Simulation summary

At the HSE06 on r2SCAN geometries level, an H atom (neighbours Ga at 1.59 Å (which has 2 O), Ga at 1.86 Å (4 O); nearest O at 2.41 and 2.47 Å) at an O vacancy with one H 2.4 Å away (charge -1; as H on metal; the missing O was bonded to 1 Ga and 2 Zn; the metals nearest to the vacant site are Ga at 1.4 Å, Zn at 1.6 Å, Zn at 1.7 Å, Ga at 3.3 Å and Ga at 3.4 Å) in a-GaZnO (Ga:Zn = 1:1) (remark: such values missed their lab check, which had only other elements; a learned potential made the glass; metals trap two of the electrons) shows a ²H C_Q of 0.079 MHz and an EFG asymmetry parameter η of 0.31. At the r²SCAN level, an H atom (neighbours Ga at 1.53 Å (which has 3 O), Zn at 2.17 Å (5 O); nearest O at 2.43 and 2.62 Å) at interstitial H (charge -1; as H on metal; nearest metals Ga at 1.5 Å, Zn at 2.2 Å, Ga at 2.7 Å, Ga at 3.0 Å and Ga at 3.3 Å) in amorphous Ga-Zn oxide (Ga:Zn = 5:1) (remark: such values missed their lab check, which had only other elements; a learned potential made the glass; usually not the lowest form at this charge; includes a lasting rearrangement of the glass) shows a ²H C_Q of 0.086 MHz and an EFG asymmetry parameter η of 0.10. At the r²SCAN level, an H atom (neighbours In at 1.80 Å (which has 5 O), In at 2.18 Å (5 O); nearest O at 2.56 and 2.65 Å) at interstitial H (charge -1; as H on metal; nearest metals In at 1.8 Å, In at 2.2 Å, In at 2.8 Å, Ga at 3.6 Å and In at 3.6 Å) in amorphous oxide with a metal composition of In:Ga:Zn = 3:1:1 (remark: such values missed their lab check, which had only other elements; a learned potential made the glass; the structure isn't a minimum in HSE06; usually not the lowest form at this charge; includes a lasting rearrangement of the glass) shows a ²H C_Q of 0.046 MHz and an EFG asymmetry parameter η of 0.60. At the HSE06 on r2SCAN geometries level, an H atom (neighbours Ga at 1.59 Å (which has 3 O), Zn at 1.84 Å (4 O); nearest O at 2.49 and 2.59 Å) at an O vacancy with one H 3.4 Å away (charge -1; as H on metal; the missing O was bonded to 2 Ga and 2 Zn; the metals nearest to the vacant site are Zn at 1.3 Å, Zn at 1.6 Å, Ga at 2.3 Å, In at 2.8 Å and Ga at 3.2 Å) in amorphous InGaZnO4 cooled from the melt at 3 K/ps (remark: such values missed their lab check, which had only other elements; a learned potential made the glass; it may ionize in a larger cell; metals trap two of the electrons, and in HSE06 such forms are almost never as stable as charge +1) shows a ²H C_Q of 0.088 MHz and an EFG asymmetry parameter η of 0.05. At the r²SCAN level, an H atom (neighbours Ga at 1.55 Å (which has 3 O); nearest O at 2.46 and 2.50 Å) at an O vacancy with one H 2.5 Å away (charge +1; as H on metal; the missing O was bonded to 3 Ga; the metals nearest to the vacant site are Ga at 1.8 Å, Ga at 2.2 Å, Ga at 2.3 Å, Zn at 2.8 Å and Ga at 3.1 Å) in amorphous oxide with a metal composition of In:Ga:Zn = 1:4:1 (remark: such values missed their lab check, which had only other elements; a learned potential made the glass) shows a ²H C_Q of 0.084 MHz and an EFG asymmetry parameter η of 0.07. According to LAK on r2SCAN geometries, an H atom (neighbours In at 1.84 Å (which has 4 O), In at 1.94 Å (5 O); nearest O at 2.70 and 2.71 Å; H at 2.29 Å) at an O vacancy holding two H (charge 0; as two H on metals; the missing O was bonded to 2 In and 2 Zn; nearest metals In at 2.1 Å, Zn at 2.3 Å, In at 2.4 Å, Zn at 2.6 Å and Zn at 3.7 Å) in amorphous oxide with a metal composition of In:Ga:Zn = 5:1:3 (remark: such values missed their lab check, which had only other elements; a learned potential made the glass) has a ²H C_Q of 0.065 MHz and an EFG asymmetry parameter η of 0.15. At the HSE06 on r2SCAN geometries level, an H atom (of a hydroxyl; nearest O at 0.975 and 2.15 Å; its O has Ga at 1.86 Å (which has 4 O), Zn at 2.00 Å (4 O)) at interstitial H (charge +1; as a hydroxyl; nearest metals Ga at 2.4 Å, Zn at 2.4 Å, Ga at 2.9 Å, Zn at 3.0 Å and In at 3.3 Å) in amorphous oxide with a metal composition of In:Ga:Zn = 2:1:2 (remark: such values missed their lab check, which had only other elements; a learned potential made the glass) shows a ²H C_Q of 0.270 MHz and an EFG asymmetry parameter η of 0.07. At the LAK on r2SCAN geometries level, an H atom (of a hydroxyl; nearest O at 0.969 and 2.55 Å; its O has Ga at 2.04 Å (which has 5 O), In at 2.23 Å (6 O), In at 2.32 Å (6 O)) at interstitial H (charge -1; as a hydroxyl; nearest metals Ga at 2.5 Å, In at 2.7 Å, In at 2.9 Å, In at 2.9 Å and In at 3.0 Å) in amorphous oxide with a metal composition of In:Ga:Zn = 3:2:1 (remark: such values missed their lab check, which had only other elements; a learned potential made the glass; it may ionize in a larger cell; metals trap two of the electrons, and in HSE06 such forms are almost never as stable as charge +1; includes a lasting rearrangement of the glass) shows a ²H C_Q of 0.293 MHz and an EFG asymmetry parameter η of 0.05. According to HSE06 on r2SCAN geometries, an H atom (of a hydroxyl; nearest O at 0.991 and 1.85 Å; its O has In at 2.14 Å (which has 5 O), In at 2.30 Å (5 O), In at 2.34 Å (5 O)) at an O vacancy holding two H (charge +2; as one H on metal and a hydroxyl; the missing O was bonded to 4 In; nearest metals In at 2.1 Å, In at 2.3 Å, In at 2.5 Å, In at 2.6 Å and Ga at 3.3 Å) in amorphous oxide with a metal composition of In:Ga:Zn = 4:1:1 (remark: such values missed their lab check, which had only other elements; a learned potential made the glass) has a ²H C_Q of 0.219 MHz and an EFG asymmetry parameter η of 0.06. According to LAK on r2SCAN geometries, an H atom (of a hydroxyl; nearest O at 0.995 and 1.79 Å; its O has Zn at 2.07 Å (which has 4 O), In at 2.15 Å (5 O), In at 2.35 Å (6 O)) at an O vacancy holding two H (charge +2; as one H on metal and a hydroxyl; the missing O was bonded to 2 In and 2 Zn; nearest metals Zn at 1.8 Å, In at 2.4 Å, In at 2.4 Å, Zn at 2.8 Å and Zn at 3.6 Å) in a-InZnO (In:Zn = 1:5) (remark: such values missed their lab check, which had only other elements; a learned potential made the glass) has a ²H C_Q of 0.203 MHz and an EFG asymmetry parameter η of 0.05. According to r²SCAN, an H atom (neighbours Ga at 1.63 Å (which has 4 O), In at 2.06 Å (5 O); nearest O at 2.39 and 2.68 Å) at an O vacancy with one H 2.9 Å away (charge -1; as H on metal; the missing O was bonded to 2 In and 2 Ga; the metals nearest to the vacant site are Zn at 0.9 Å, In at 2.2 Å, In at 2.4 Å, Ga at 2.6 Å and Zn at 3.4 Å) in amorphous oxide with a metal composition of In:Ga:Zn = 2:3:1 (remark: such values missed their lab check, which had only other elements; a learned potential made the glass; metals trap two of the electrons, and in HSE06 such forms are almost never as stable as charge +1) has a ²H C_Q of 0.058 MHz and an EFG asymmetry parameter η of 0.40. According to r²SCAN, an H atom (neighbours In at 1.93 Å (which has 5 O), In at 1.94 Å (4 O); nearest O at 2.42 and 2.58 Å) at interstitial H (charge -1; as H on metal; nearest metals In at 1.9 Å, In at 1.9 Å, Ga at 2.3 Å, In at 3.2 Å and Ga at 3.3 Å) in amorphous In-Ga oxide (In:Ga = 2:1) (remark: such values missed their lab check, which had only other elements; a learned potential made the glass; usually not the lowest form at this charge) has a ²H C_Q of 0.056 MHz and an EFG asymmetry parameter η of 0.30. According to HSE06 on r2SCAN geometries, an H atom (neighbours Ga at 1.57 Å (which has 3 O); nearest O at 2.44 and 2.50 Å) at interstitial H (charge -1; as H on metal; nearest metals Ga at 1.6 Å, Ga at 2.3 Å, Ga at 2.4 Å, Ga at 2.9 Å and In at 3.2 Å) in amorphous In-Ga oxide (In:Ga = 1:5) (remark: such values missed their lab check, which had only other elements; a learned potential made the glass; usually not the lowest form at this charge) has a ²H C_Q of 0.082 MHz and an EFG asymmetry parameter η of 0.09. According to HSE06 on r2SCAN geometries, an H atom (of a hydroxyl; nearest O at 0.973 and 2.25 Å; its O has Ga at 2.09 Å (which has 4 O), In at 2.40 Å (6 O), In at 2.40 Å (6 O)) at interstitial H (charge -1; as a hydroxyl; nearest metals Ga at 2.6 Å, In at 2.6 Å, In at 2.6 Å, Ga at 3.1 Å and In at 3.2 Å) in a-InGaO (In:Ga = 1:1) (remark: such values missed their lab check, which had only other elements; a learned potential made the glass; it may ionize in a larger cell; metals trap two of the electrons, and in HSE06 such forms are almost never as stable as charge +1; includes a lasting rearrangement of the glass) has a ²H C_Q of 0.282 MHz and an EFG asymmetry parameter η of 0.03. At the HSE06 on r2SCAN geometries level, an H atom (neighbours Zn at 1.59 Å (which has 3 O), Zn at 1.65 Å (3 O); nearest O at 2.64 and 2.68 Å) at an O vacancy holding one H (charge -1; as H on metal; the missing O was bonded to 1 Ga and 3 Zn; nearest metals Ga at 1.7 Å, Zn at 1.9 Å, Zn at 2.1 Å, Zn at 2.3 Å and Ga at 3.5 Å) in a-GaZnO (Ga:Zn = 1:2) (remark: such values missed their lab check, which had only other elements; a learned potential made the glass; metals trap two of the electrons, and in HSE06 such forms are almost never as stable as charge +1) shows a ²H C_Q of 0.074 MHz and an EFG asymmetry parameter η of 0.48. At the r²SCAN level, an H atom (of a hydroxyl; nearest O at 1.002 and 1.64 Å; its O has Ga at 1.84 Å (which has 4 O), In at 2.11 Å (6 O)) at an O vacancy holding two H (charge +2; as one H on metal and a hydroxyl; the missing O was bonded to 1 In, 1 Ga and 1 Zn; nearest metals Zn at 1.9 Å, Ga at 2.1 Å, In at 2.9 Å, Ga at 3.3 Å and Ga at 3.3 Å) in amorphous oxide with a metal composition of In:Ga:Zn = 1:2:1 (remark: such values missed their lab check, which had only other elements; a learned potential made the glass) shows a ²H C_Q of 0.185 MHz and an EFG asymmetry parameter η of 0.13.